First-principles data

compound	case	method	remark	quadrupole coupling C_Q of ²H [MHz]	field-gradient asymmetry η
amorphous-phase InGaZnO<sub>4</sub>	H atom (of a hydroxyl; nearest O at 0.978 and 1.97 Å; its O has Zn at 1.96 Å (which has 5 O), Zn at 2.10 Å (4 O), In at 2.25 Å (5 O)) at interstitial H (charge -1; as a hydroxyl; nearest metals Zn at 2.4 Å, In at 2.6 Å, In at 2.6 Å, Zn at 2.8 Å and In at 3.2 Å)	LAK on r²SCAN geometries	such values missed their lab check, which had only other elements; a learned potential made the glass; it may ionize in a larger cell; metals trap two of the electrons, and in HSE06 such forms are almost never as stable as charge +1; includes a lasting rearrangement of the glass	0.256	0.07
amorphous In-Ga-Zn oxide (In:Ga:Zn = 1:3:6)	H atom (neighbours Ga at 1.59 Å (which has 3 O); nearest O at 2.54 and 2.71 Å) at interstitial H (charge -1; as H on metal; nearest metals Ga at 1.6 Å, Ga at 2.3 Å, Zn at 2.6 Å, Zn at 3.1 Å and Zn at 3.3 Å)	LAK on r²SCAN geometries	such values missed their lab check, which had only other elements; a learned potential made the glass; usually not the lowest form at this charge	0.078	0.07